Q: What does PBEsol on HSE06 geometries give for the C_O–Ti_In pair in bixbyite indium oxide (Ia-3, no. 206) (charge +2, spin 1/2, on the In site with 6 O at a mean 2.19 Å, about C1 symmetry, nucleus: In with 5 O at 2.12 to 2.16 Å, 3.46 Å from the atom with the most spin) (remark: the isotropic part lacks core polarization)?
A: The A_iso(¹¹⁵In) is 64.6 MHz and the axial component of the ¹¹⁵In hyperfine tensor, (A∥ − a_iso)/2 is 3.78 MHz.